{"formula": "tetragonal Pt4Ag5", "sg": "I4/mmm, No. 139", "case": "Zn substituting for Pt (ZnPt), site fraction 1/12", "xc": "r²SCAN-L", "remark": "doubtful: it includes the strain energy of another functional's geometry", "substitution energy E_sub [eV]": -0.9}
{"formula": "cubic Zr4Co7Ge6", "sg": "Im-3m, No. 229", "case": "Pb substituting for Ge (PbGe), site fraction 1/12", "xc": "r²SCAN+rVV10", "substitution energy E_sub [eV]": 2.2}